Calculated properties

r2SCAN meta-GGA predicts that LaY2CuO6 (space group Pm) has an enthalpy of formation of -3.0 eV/atom. HSE06 hybrid DFT predicts that Al6GaP3As4 (space group R3m) (remark: doubtful: it includes the strain energy of another functional's geometry) has an enthalpy of formation of -0.6 eV/atom. DFT (PBEsol) predicts that Co2HfSi2 (space group I4/mmm) (+3% biaxial strain in the (100) plane) has an electronic density of states near the Fermi level (within about 0.2 eV) of 0.499 states/eV per atom, an orientationally averaged unscreened plasma frequency of 4.428 eV, a (ρλ)_avg over directions of 12.26 10⁻¹⁶ Ω m², an E_strain of 24.36 meV atom⁻¹ and a mean in-plane normal stress in the tension-positive convention of 9.582 GPa. HSE06 hybrid DFT predicts that ordered Mg0.75Zn0.25O (space group R-3m) (+1.6% uniaxial strain along [1-100]) has a theoretical minimum direct band gap of 5.119 eV. vdW-DF predicts that CaPdCuZn (space group R3m) has a mean atomic volume of 21 Å³/atom. DFT-LDA gives GeBi4STe6 (space group P-3m1) a frequency of the lowest Γ-point optical mode (negative values denote imaginary frequencies) of 18.80 cm⁻¹. HISS gives La2FeAlO6 (space group I4/m) (+1.5% biaxial strain in the (001) plane) (remark: not the ground state) a maximum site-projected spin moment of 4.198 Bohr magnetons, an E_strain of 5.384 meV atom⁻¹ and a mean in-plane normal stress in the tension-positive convention of 4.920 GPa. SCAN+rVV10 gives ε-FeSi-type NiSi (-1% biaxial strain in the (001) plane) an electronic density of states near the Fermi level (within about 0.2 eV) of 0.303 states/eV per atom, an E_strain of 1.806 meV atom⁻¹ and a mean in-plane normal stress in the tension-positive convention of -2.352 GPa.